{"formula": "the aqueous cleavage of the Si-O bond of Si(OH)2F-OSiH3 (a cluster model of SiO2) by water", "case": "3 further explicit waters, in pure water, associative path", "xc": "PBE0-D3(BJ)/SMD//B3LYP-D4", "remark": "this method missed its lab check; the change with temperature is unreliable", "log₁₀(k_TST/s⁻¹) per bond (pure H₂O, 80 °C)": 3.5, "log₁₀(k_TST/s⁻¹) per bond (pure H₂O, 160 °C)": 3.6}
{"formula": "monoclinic ZrO2, space group P21/c, with Ge substituted on 9.38% of the cation sublattice", "case": "zero pressure, one Zr29Ge3O64 SQS", "xc": "HSE06 on r2SCAN+rVV10 geometries", "remark": "not checked against measurements; the polar phase is strongly distorted", "ΔE_HOMO relative to the polar Pca2_1 phase, aligned at the anions [eV]": 0.01, "conduction-band offset relative to the polar Pca21 phase (anion-aligned) [eV]": -0.24}
{"formula": "an isolated pair of neutral Ar and Co atoms", "case": "lowest electronic state found, relative to the separate atoms", "xc": "scalar-relativistic PBE0", "remark": "not checked against measurements", "interaction potential at an internuclear distance of 1.1 Å [eV]": 42.72, "interaction potential at an internuclear distance of 1.2 Å [eV]": 28.28, "interaction potential at an internuclear distance of 1.3 Å [eV]": 18.48, "interaction potential at an internuclear distance of 1.4 Å [eV]": 12.00, "interaction potential at an internuclear distance of 1.5 Å [eV]": 7.836, "interaction potential at an internuclear distance of 1.6 Å [eV]": 5.209}
{"formula": "amorphous-phase InGaZnO4", "case": "O vacancy (charge +1; the missing O was bonded to 3 In and 1 Ga; nearest metals In at 2.1 Å, In at 2.2 Å, In at 2.3 Å, Ga at 2.3 Å and Ga at 3.3 Å)", "xc": "HSE", "remark": "not checked against measurements; a learned potential made the glass; it may ionize in a larger cell", "energy measured from the midpoint of the two neighbouring charge states' energies (never thermodynamically stable if positive) [eV]": 0.31}
{"formula": "organosilicate glass (SiCOH) with CH2 as a quarter of its bridges (modelled as Si32C16O48H32)", "case": "reaction Si-C + NH3 → Si-NH2 + H-C of one molecule with one Si-C bond, at one 1.84 Å bond picked for a low product, with the attacked Si bonded to 3 O and 1 C, and the leaving C to 2 H and 2 Si at angles of 106°, 111° and 117° to the bond", "xc": "PBE0-D3(BJ) on r2SCAN+rVV10 geometries", "remark": "the glass is a bond-switching model", "calculated HOMO–LUMO gap at Γ of the initial molecule-free cell [eV]": 7.13, "calculated Eg(Γ) of the cell in the reactant complex [eV]": 6.85, "calculated supercell bandgap at the Γ point in the transition state [eV]": 4.90, "calculated band gap Eg of the simulation cell (Γ point, product) [eV]": 6.94}
{"formula": "Si3Ge (P-4m2) with Bi on 6.25% of the Ge sites (7.5×10²⁰ cm⁻³)", "case": "ordered alloy, periodic array of neutral dopants, at the undoped r2SCAN lattice, no spin-orbit coupling", "xc": "r²SCAN", "remark": "not checked against measurements", "conduction band edge shift ΔEc on doping (lowest split level) [eV]": -0.198, "spectral weight (split conduction band edge, lowest level) [%]": 88, "ΔE of the second-lowest split CBM level (doped minus undoped) [eV]": 0.258, "spectral weight of the second-lowest sublevel of the split CBM [%]": 9}
{"formula": "reaction Ru(EtCp)(dmpd)* + H* → Ru(EtCp)* + Hdmpd* on Ru(0001)", "case": "Hdmpd: 2,4-dimethyl-1,3-pentadiene, dmpd: 2,4-dimethylpentadienyl", "xc": "harmonic transition-state theory on RPBE//rev-vdW-DF2", "remark": "the path may rise further; only an estimate, as no saddle converged", "log10 of the site-normalized backward rate constant in s⁻¹ at unit coverages, 300 °C": -14.3}
{"formula": "AuAl", "sg": "No. 11", "case": "0.2 at.% excess Al, monoclinic angle β = 92°", "xc": "r2SCAN + transition-state theory with r2SCAN vibrations", "remark": "this method missed its lab check on diffusion in compounds; a lower path may exist", "local Arrhenius slope at 300 °C, as an activation energy, of the net-transport (not tracer) diffusivity of Al in the b direction [eV]": 0.91, "log₁₀ of the b-axis Al diffusivity for net mass transport (not the tracer diffusivity) in cm²/s at 100 °C": -19.1, "log₁₀ of the b-axis Al diffusivity for net mass transport (not the tracer diffusivity) in cm²/s at 300 °C": -14.9, "log₁₀ of the b-axis Al diffusivity for net mass transport (not the tracer diffusivity) in cm²/s at 400 °C": -13.6, "frequency factor D0 of the aluminum net-transport diffusivity (not the tracer value), b-axis direction [cm²/s]": 1e-07, "Va of D_Al parallel to the b-axis (net-transport diffusivity, not tracer) [atomic volumes]": 0.62}
{"formula": "polar orthorhombic (Pca21) HfO2 with Gd on 12.5% of the cation sites and compensating vacancies on 3.12% of the O sites", "case": "(111) film at +2% biaxial strain, one quasi-random Hf28Gd4O62 cell", "xc": "DFT-LDA", "remark": "not checked against measurements; the polar phase is strongly distorted", "average clamped static dielectric constant": 28.4, "static dielectric constant perpendicular to the film plane at constant strain": 27.1, "mean optical dielectric constant": 5.02, "εaa(0) at fixed strain, a being the long axis": 22.3, "clamped static relative permittivity along b": 27.3, "static dielectric tensor component ε33 at fixed strain, with 3 along the polar axis c": 35.7}
{"formula": "Cl-covered Si(111)", "case": "reaction SiH3(g) + Cl* → SiH3Cl(g) (abstraction by a radical) at a surface Si atom, 1.15 nm² cell", "xc": "r2SCAN+rVV10", "remark": "its k-points omit Γ, so the gap may be too wide", "position of the slab's highest filled level on the vacuum scale prior to the reaction step [eV]": -6.01, "position of the initial slab's lowest empty electronic state relative to E_vac [eV]": -4.82, "position of the slab's highest filled level on the vacuum scale following the reaction and release of any volatile product [eV]": -5.97}
{"formula": "gas-phase reaction CH3CH2SH + cyclo[OSiH2OSiH2] → CH3CH2SSiH2OSiH2OH", "case": "second reactant: a molecular model of a siloxane ring of two Si; surface modeled: silica", "xc": "PW6B95-D3(BJ)//ωB97X-D3(BJ)", "remark": "not checked against measurements", "ΔH_rxn at 298 K [kJ mol⁻¹]": -80.9}
{"formula": "interstitial H near the SiO2/Si(110) interface", "case": "distance to interface 2 = 5.2 Å, in a-SiO2, CN(O) = 1 at q = +1, CN(Si) = 1 at q = -1", "xc": "TASK", "remark": "one site in one model; a lower state of another sort isn't counted; its depth differs with its charge; the same calculation in HSE06 missed its lab check", "effective Hubbard correlation energy U of the defect at charge 0 [eV]": -1.16}